Simulation summary

Tl2TeCl6 [R-3] was studied in HSE, where its theoretical energy gap equals 3.2 eV. TaO(PO4) [Cc] was studied in G0W0 with spin-orbit coupling, where its theoretical energy gap equals 6.0 eV.